Computed values

Within HSE06 level and multiphonon plus radiative capture, with detailed balance, an impurity atom of magnesium in the Al₁₂Ga₂₄N₃₆ lattice is found to have a temperature of the DLTS peak of 156 K.